According to vdW-DF3-opt2, NdRhCl (R-3m) (remark: 4f moments left out) has a magnetic moment per atom of 0.00 μ_B/atom.
At the r2SCAN meta-GGA level, Mn3Co4Ge (I4/mmm) shows a largest atomic magnetic moment of 3.08 μB, a spontaneous magnetization of 1.65 T, a magnitude of the spin polarization at the Fermi level of 93 % and an E(lowest non-FM order) − E(FM) of 106 meV per magnetic atom.
According to HSE06 hybrid DFT, Y5CuTe4 (I4/m) has an average volume per atom of 28.1 Å3/atom.
At the r2SCAN meta-GGA level, an Ag8Ta3Nb4SbO24(101) slab (I4/mmm) (remark: perhaps lowered by a distortion) shows a γ_surf of 1.08 J/m2.
According to r²SCAN+U, CaLaMgWO6 (Pc) has a largest atomic magnetic moment of 0.42 μB, a spontaneous magnetization of 0.10 T and an E(lowest non-FM order) − E(FM) of 1 meV per magnetic atom.
At the r2SCAN meta-GGA level, Al(IO3)3 (aluminum iodate) (P6_3) shows an average volume per atom of 14.2 Å3/atom.
According to r2SCAN meta-GGA, scheelite strontium tungstate has an average volume per atom of 14.7 Å3/atom.
At the r2SCAN meta-GGA level, Co21Sn2B6 (Fm-3m) shows a theoretical band gap of 0.00 eV.